When O adsorbed on clean Cu(100), coverage 23.7 nm⁻² (1.01 nm² surface cell) is calculated with r²SCAN+rVV10 (remark: a rebuilt layer, which a real surface needn't reach; from a provisional projection; its electronic state is in doubt; r2SCAN+rVV10's magnetism here may be an artefact), the avg. ICOHP(Cu–Cu) of intact backbonds before modification (lifted surface Cu bound to 2 added O) is -0.94 eV and the ICOHP averaged over the remaining back bonds to Cu after the modification step, for a lifted surface Cu bonded to 2 of the added O atoms is -0.52 eV.